Simulation summary

gaseous SbCl3(PMe3)⁻, doublet, anion of: trichloro(trimethylphosphine)antimony
functional: ωB97X-D3(BJ)
charge on the Sb atom from Hirshfeld population analysis (HPA): 0.17 e
lowest Hirshfeld partial charge on any Cl atom: -0.53 e
highest net charge on an individual chlorine atom from Hirshfeld population analysis: -0.39 e
Hirshfeld fragment charge of PMe3: 0.17 e
Hirshfeld spin density on Sb: 0.71
lowest Hirshfeld spin population on a single Cl atom: 0.04